Calculated properties

Task: estimate the PW91 result for the (110) face of rock-salt zirconium(III) nitride [Fm-3m] (11.4 Å film).
Answer: near-Fermi-level density of states (DOS, window half-width ≈ 0.2 eV) 0.426 states/eV per atom

Task: estimate the r2SCAN result for the (111) face of Ir1 Si2 [Fm-3m] (16.4 Å film).
Answer: near-Fermi-level density of states (DOS, window half-width ≈ 0.2 eV) 0.388 states/eV per atom

Task: estimate the PBE result for the (110) face of Au1 Cu2 Sn1 [Cmcm] (10.0 Å film) (remark: doubtful).
Answer: near-Fermi-level density of states (DOS, window half-width ≈ 0.2 eV) 0.372 states/eV per atom

Q: What does PBEsol give for the (10-10) face of ordered Hf<sub>0.5</sub>Zr<sub>0.5</sub>C [R-3m] (5.7 Å film)?
A: The near-Fermi-level density of states (DOS, window half-width ≈ 0.2 eV) is 0.628 states/eV per atom.

Task: estimate the PBEsol result for the (100) surface of AgInSe2 [P4/nmm] (5.9 Å film).
Answer: near-Fermi-level density of states (DOS, window half-width ≈ 0.2 eV) 0.593 states/eV per atom

Task: estimate the PBE result for Fe3Co2Ni [Cmmm].
Answer: near-Fermi-level density of states (DOS, window half-width ≈ 0.2 eV) 0.989 states/eV per atom, spin polarization near the Fermi level -72.41 % and maximum atom-resolved spin moment 2.738 μB

Q: What does PBEsol+D3(BJ) give for the (100) face of Au3 Cu1 Sn4 [C2/m] (5.4 Å film)?
A: The near-Fermi-level density of states (DOS, window half-width ≈ 0.2 eV) is 0.452 states/eV per atom.

Task: estimate the PBEsol result for the (010) face of Ge2 Ni1 Pt1 [Pmc2<sub>1</sub>] (6.1 Å film).
Answer: near-Fermi-level density of states (DOS, window half-width ≈ 0.2 eV) 0.626 states/eV per atom

Task: estimate the r2SCAN result for Mo1 Si2 Ti1 [Pmn2<sub>1</sub>].
Answer: near-Fermi-level density of states (DOS, window half-width ≈ 0.2 eV) 0.439 states/eV per atom

Q: What does MS2 give for an ultrathin sheet of B2 C1 Te1 [P3m1] (1 layer)?
A: The near-Fermi-level density of states (DOS, window half-width ≈ 0.2 eV) is 0.249 states/eV per atom.

Q: What does PBE give for the (11-20) face of WC-type niobium(III) nitride (4.4 Å film)?
A: The near-Fermi-level density of states (DOS, window half-width ≈ 0.2 eV) is 0.840 states/eV per atom.

Q: What does PBEsol give for La2 Sb1 [I4/mmm]?
A: The near-Fermi-level density of states (DOS, window half-width ≈ 0.2 eV) is 1.327 states/eV per atom.

Q: What does PBEsol give for a film with its surfaces parallel to the (110) planes of Ag1 Cd1 Li2 (about 9 Å thick)?
A: The near-Fermi-level density of states (DOS, window half-width ≈ 0.2 eV) is 0.533 states/eV per atom.

Task: estimate the r2SCAN result for the (110) face of Ge1 N1 V3 [Cmcm] (11.5 Å film).
Answer: near-Fermi-level density of states (DOS, window half-width ≈ 0.2 eV) 0.741 states/eV per atom

Q: What does vdW-DF-cx give for dihafnium sulfide [P6<sub>3</sub>/mmc]?
A: The near-Fermi-level density of states (DOS, window half-width ≈ 0.2 eV) is 0.429 states/eV per atom.

Q: What does RPBE give for the (111) face of Ag3 Pd1 [Pm-3m] (7.1 Å film) (remark: doubtful)?
A: The near-Fermi-level density of states (DOS, window half-width ≈ 0.2 eV) is 0.175 states/eV per atom.